Computed values

We ran Stillinger-Weber (force field) on ordered Cd₀.₅Zn₀.₅Se (space group P3m1, #156) ((0001) biaxial strain, ε = -2.4%) and found that its energy relative to the unstrained structure is 11.89 meV/atom and its half-trace of the in-plane stress tensor (compression negative) is -3.165 GPa.

When LaIn2BiSe4 (space group P2/m) (+1.2% biaxial strain in the (010) plane) is calculated with MACE-MPA-0 (machine-learned potential), the energy relative to the unstrained structure is 1.674 meV/atom and the half-trace of the in-plane stress tensor (compression negative) is 0.701 GPa.

We ran MEAM (force field) on Mn₃CoNi₄ (space group P4/mmm, #123) ((001) biaxial strain, ε = -3%) and found that its energy relative to the unstrained structure is 14.28 meV/atom and its half-trace of the in-plane stress tensor (compression negative) is -6.977 GPa.

We ran PET-OMat-S+D3(BJ) (machine-learned potential) on HP1-SiS₂ (space group P2₁/c, #14) (shear strain of +2.4% between the [010] and [100] directions) and found that its energy relative to the unstrained structure is 0.428 meV/atom and its shear stress σs is 0.256 GPa.

When Cr₆FeCoB₄ (space group Amm2, #38) ((001) biaxial strain, ε = +1.6%) is calculated with PET-OMat-S (machine-learned potential), the energy relative to the unstrained structure is 7.212 meV/atom and the half-trace of the in-plane stress tensor (compression negative) is 7.632 GPa.

When Fe₅PtCoNi₃ (space group P4mm, #99) (+1.6% biaxial strain parallel to (001), zero out-of-plane strain) is calculated with MACE-MPA-0 (machine-learned potential), the energy relative to the unstrained structure is 6.375 meV/atom and the half-trace of the in-plane stress tensor (compression negative) is 5.121 GPa.

We ran SCAN on BaPbTi2O6 (space group Amm2) (+2.4% uniaxial strain along [010], other dimensions held) and found that its energy relative to the unstrained structure is 5.181 meV/atom and its stress along the uniaxial loading direction (positive for tension) is 5.910 GPa.

When Cd2HgZnTe4 (space group Cm) (+1.5% shear strain between [001] and [010]) is calculated with Stillinger-Weber (force field), the energy relative to the unstrained structure is 0.441 meV/atom and the shear stress σs is 0.292 GPa.

When Fe₅Co₂Ni (space group I4/mmm, #139) (+2% biaxial strain parallel to (001), zero out-of-plane strain) is calculated with EAM (force field), the energy relative to the unstrained structure is 10.08 meV/atom and the half-trace of the in-plane stress tensor (compression negative) is 6.803 GPa.

When hexagonal La2O3 (space group P-3m1) (+1.2% shear strain between [0001] and [1-100]) is calculated with PBEsol, the energy relative to the unstrained structure is 0.460 meV/atom and the shear stress σs is 0.789 GPa.

We ran rigid-ion Morse (force field) on BaCoO₂ (space group Cmme, #67) ((010) biaxial strain, ε = +0.75%) and found that its energy relative to the unstrained structure is 1.103 meV/atom and its half-trace of the in-plane stress tensor (compression negative) is 1.529 GPa.

We ran CHGNet 0.3.0 (machine-learned potential) on MnPd₄Pt (space group C2/m, #12) ((001) biaxial strain, ε = +1%) and found that its energy relative to the unstrained structure is 1.661 meV/atom and its half-trace of the in-plane stress tensor (compression negative) is 1.613 GPa.

We ran MACE-MPA-0 (machine-learned potential) on Sc₂AgZn (space group Pmma, #51) ((001) biaxial strain, ε = +0.5%) and found that its energy relative to the unstrained structure is 0.428 meV/atom and its half-trace of the in-plane stress tensor (compression negative) is 0.695 GPa.

When Sr3Zn (space group P4/mmm) (+2% biaxial strain in the (001) plane) is calculated with PET-MAD-S 1.6 (machine-learned potential), the energy relative to the unstrained structure is 3.370 meV/atom and the half-trace of the in-plane stress tensor (compression negative) is 0.615 GPa.

When Cu2FeAlO4 (space group P-3m1) (+3% biaxial strain in the (10-10) plane) is calculated with PET-OMat-S (machine-learned potential), the energy relative to the unstrained structure is 21.73 meV/atom and the half-trace of the in-plane stress tensor (compression negative) is 10.49 GPa.

We ran SevenNet-l3i5 (machine-learned potential) on CuGaSi2O6 (space group R3) (-1% biaxial strain in the (0001) plane) and found that its energy relative to the unstrained structure is 2.715 meV/atom and its half-trace of the in-plane stress tensor (compression negative) is -4.828 GPa.

We ran PET-OMat-S (machine-learned potential) on In₂Al₄N₃As₃ (space group P3m1, #156) (shear strain of +4.5% between the [0001] and [11̄00] directions) and found that its energy relative to the unstrained structure is 3.093 meV/atom and its shear stress σs is 1.238 GPa.

We ran MACE-MPA-0 (machine-learned potential) on ordered In₀.₇₅Ga₀.₂₅As₀.₇₅P₀.₂₅ (space group P4/mmm, #123) (+2.4% biaxial strain parallel to (001), zero out-of-plane strain) and found that its energy relative to the unstrained structure is 12.18 meV/atom and its half-trace of the in-plane stress tensor (compression negative) is 3.420 GPa.

When Ta₅VCo₁₀ (space group Immm, #71) ((001) biaxial strain, ε = +3%) is calculated with PET-OMat-S (machine-learned potential), the energy relative to the unstrained structure is 20.73 meV/atom and the half-trace of the in-plane stress tensor (compression negative) is 8.135 GPa.

When zinc-blende CdS (space group F4̄3m, #216) (shear strain of +2.25% between the [110] and [001] directions) is calculated with PET-OMAD-S (machine-learned potential), the energy relative to the unstrained structure is 0.985 meV/atom and the shear stress σs is 0.564 GPa.

We ran GFN1-xTB (tight binding) on Ti4AlN3 (space group P63/mmc) (+2.4% biaxial strain in the (0001) plane, other dimensions held) and found that its energy relative to the unstrained structure is 16.27 meV/atom and its half-trace of the in-plane stress tensor (compression negative) is 9.879 GPa.

When La₂AlLuO₆ (space group Pm, #6) (uniaxial [001] strain of +2%, laterally clamped) is calculated with PET-OMat-S (machine-learned potential), the energy relative to the unstrained structure is 1.501 meV/atom and the stress along the uniaxial loading direction (positive for tension) is 1.608 GPa.

When NiAl₂ (space group C2/m, #12) ((100) biaxial strain, ε = -1.5%) is calculated with PET-MAD-S 1.6 (machine-learned potential), the energy relative to the unstrained structure is 4.612 meV/atom and the half-trace of the in-plane stress tensor (compression negative) is -3.863 GPa.

When TiCo2As2 (space group P-3m1) (+0.5% uniaxial strain along [1-100]) is calculated with MACE-MPA-0 (machine-learned potential), the energy relative to the unstrained structure is 0.119 meV/atom and the stress along the uniaxial loading direction (positive for tension) is 0.508 GPa.